## O vacancy with added F near the amorphous SiO₂/amorphous InGaZnO₄ interface (model 2), within non-crystalline SiO₂, 0.5 Å from interface no. 2
HISS results
remark: one site in one model; includes a wider rearrangement of the stack; not checked against measurements
Eb(F) at constant q = +1 (vs. free F atom, Eb > 0 means bound): 6.82 eV
binding energy of F relative to a free F atom (positive if bound), Fermi level at the VBM of amorphous InGaZnO₄: 3.22 eV
Eb(F) at EF = midgap of a-InGaZnO₄ (vs. free F atom, Eb > 0 means bound): 4.99 eV
dissociation energy for release of a free F atom, EF = E_CBM of a-InGaZnO₄: 6.19 eV

## missing O atom with F added, near the boundary of amorphous Al₂O₃ on amorphous InGaZnO₄, within non-crystalline Al₂O₃, 2.0 Å from interface no. 1
HISS results
remark: one site in one model; not checked against measurements
Eb(F) at constant q = +1 (vs. free F atom, Eb > 0 means bound): 7.10 eV